Computed values

orthorhombic BaSrTi₂O₆ (Amm2, No. 38), under +2.4% shear between [010] and [001] by rigid-ion Morse (force field) (remark: doubtful) => energy relative to the unstrained cell 1.203 meV/atom, shear stress 1.296 GPa
cubic Sr₂CrReO₆ (Fm-3m, No. 225), +2.4% equibiaxial strain in (110) by SevenNet-0 (machine-learned potential) => energy relative to the unstrained cell 7.359 meV/atom, mean in-plane stress, positive in tension 4.214 GPa
trigonal InAl₇N₈ (P3m1, No. 156), +2% biaxial (10-10) strain at constant perpendicular cell length by PBEsol (remark: doubtful) => energy relative to the unstrained cell 11.78 meV/atom
Ba4CaZr5O15 (Cmmm), +2% uniaxial strain along [001], other dimensions held by PET-OMat-S (machine-learned potential) => energy relative to the unstrained cell 5.000 meV/atom, uniaxial stress, positive in tension 5.162 GPa
Sr2ZnTeO6 (C2/m), +1.5% biaxial strain in the (001) plane, other dimensions held by PBEsol => energy relative to the unstrained cell 4.914 meV/atom, mean in-plane stress, positive in tension 4.391 GPa
PbSi7C8 (R3m), +1% biaxial strain in the (0001) plane by PBEsol => energy relative to the unstrained cell 3.300 meV/atom, mean in-plane stress, positive in tension 4.922 GPa
In2TeSe, sheet, +1.5% biaxial strain in its plane by PET-OMat-S (machine-learned potential) => energy relative to the unstrained cell 3.134 meV/atom, mean in-plane stress, positive in tension 0.827 N/m
clinocervantite (SbO₂), +0.8% uniaxial deformation along [001] by PBEsol+D3(BJ) => energy relative to the unstrained cell 0.393 meV/atom, uniaxial stress, positive in tension 1.271 GPa
monoclinic InGa₂AlP₄ (Pm, No. 6), +0.5% equibiaxial strain in (010) by PBEsol => energy relative to the unstrained cell 0.565 meV/atom, mean in-plane stress, positive in tension 0.817 GPa
HfRu2IrO8 (Pmmm), +4.5% biaxial strain in the (100) plane by MACE-MPA-0 (machine-learned potential) => energy relative to the unstrained cell 38.09 meV/atom, mean in-plane stress, positive in tension 11.08 GPa
Ga2AlNSb2 (I-4m2), -1% biaxial strain in the (110) plane by PET-MAD-S 1.6 (machine-learned potential) => energy relative to the unstrained cell 1.431 meV/atom, mean in-plane stress, positive in tension -1.023 GPa
VHfTaC3 (P3m1), +0.5% biaxial strain in the (0001) plane by PET-OMAD-S (machine-learned potential) => energy relative to the unstrained cell 0.790 meV/atom, mean in-plane stress, positive in tension 2.462 GPa